Simulation summary

## TlGaS$_2$ (thallium gallium disulfide), ultrathin sheet
DFT (PBE) results
remark: doubtful
E$_{vac}$ − E$_{CBM}$: 4.34 eV

## Sb$_2$SSeI$_2$, ultrathin sheet, -1.5% in-plane biaxial strain
PBE+D3(BJ) results
E$_{vac}$ − E$_{CBM}$: 4.31 eV